When a Ga atom (neighbours O at 1.82, 1.85 and 1.88 Å; H at 1.62 Å; nearest metal Zn at 2.96 Å; 1.62 Å from the defect) at an O vacancy holding two H (charge +2; as one H on metal and a hydroxyl; the missing O was bonded to 2 In, 1 Ga and 1 Zn; nearest metals Zn at 2.0 Å, Ga at 2.1 Å, In at 2.6 Å, In at 2.7 Å and Ga at 3.3 Å) in amorphous InGaZnO4 with a low mass density of 4.75 g cm⁻³ is calculated with HSE06 ΔSCF on r²SCAN geometries (remark: not checked against measurements; a learned potential made the glass; without the cell's charged background, about 0.2 eV higher per unit of positive charge), the Ga 2p XPS binding energy shift vs. the mean over Ga atoms in the defect-free film is 0.23 eV.
We ran LAK ΔSCF on r²SCAN geometries on a Ga atom (neighbours O at 1.76, 1.85 and 1.90 Å; H at 1.56 Å; nearest metal Ga at 3.09 Å; 1.56 Å from the defect) at an O vacancy holding one H (charge +1; as H on metal; the missing O was bonded to 4 Ga; nearest metals Ga at 1.8 Å, Ga at 2.1 Å, Ga at 2.2 Å, Ga at 2.3 Å and Ga at 3.4 Å) in amorphous Ga2O3 (remark: not checked against measurements; a learned potential made the glass; without the cell's charged background, about 0.2 eV higher per unit of positive charge) and found that its Ga 2p XPS binding energy shift vs. the mean over Ga atoms in the defect-free film is -0.03 eV.
When a vacancy–vacancy defect pair (VN–VGa) in GaN (charge 0, atom: Ga with 4 N at 1.86 to 2.00 Å, 3.1 Å from the defect) is calculated with HSE06 ΔSCF on r²SCAN geometries (remark: such values missed their lab check, which had only other elements), the binding-energy shift of the Ga 2p photoemission peak from its position in the defect-free material is -0.67 eV.
When a Ga atom (neighbours O at 1.81, 1.88, 1.88 and 1.88 Å; nearest metal Ga at 2.92 Å) in non-crystalline In–Ga–Zn oxide with [In]:[Ga]:[Zn] = 3:2:1 (undefected host, quenched structure no. 2) is calculated with LAK ΔSCF on r²SCAN geometries (remark: not checked against measurements; a learned potential made the glass), the Ga 2p XPS binding energy shift vs. the mean over Ga atoms in the defect-free film is -0.05 eV.
When interstitial Ru in zinc-blende GaAs in F-43m (charge +2, atom: Ga with 4 As at 2.40 to 2.50 Å and 1 Ru at 2.61 Å, 2.6 Å from the defect) is calculated with r²SCAN ΔSCF (remark: such values missed their lab check, which had only other elements; one k-point can split like atoms by about 0.3 eV), the binding-energy shift of the Ga 2p photoemission peak from its position in the defect-free material is 0.62 eV, the initial-state contribution to the Ga 2p core-level shift relative to the perfect crystal is 0.71 eV and the final-state relaxation contribution to the Ga 2p BE shift from the perfect-lattice value is -0.09 eV.
When a Ga atom (neighbours O at 1.80, 1.84, 1.86 and 1.87 Å; nearest metal Zn at 2.92 Å; 2.35 Å from the defect) at interstitial H (charge +1; as a hydroxyl; nearest metals Ga at 2.3 Å, Zn at 2.7 Å, In at 2.7 Å, Ga at 2.9 Å and In at 2.9 Å) in non-crystalline In–Ga–Zn oxide with [In]:[Ga]:[Zn] = 1:3:2 is calculated with LAK ΔSCF on r²SCAN geometries (remark: not checked against measurements; a learned potential made the glass; without the cell's charged background, about 0.2 eV higher per unit of positive charge), the Ga 2p XPS binding energy shift vs. the mean over Ga atoms in the defect-free film is 0.40 eV.
We ran r²SCAN ΔSCF on HSE06 geometries on a Ga atom (bonded to 4 N at 1.95 to 1.97 Å; 1.0 Å into the GaN from the interface at the Ga face (0001) of GaN) in a stack of pseudomorphic Al0.5Ga0.5N layer on a GaN(0001) substrate (remark: atoms' shifts narrowly missed their lab check; one small model of the interface; the alloy is an ordered stand-in) and found that its Ga 2p core-level shift with respect to the mean binding energy in the GaN interior is 0.14 eV.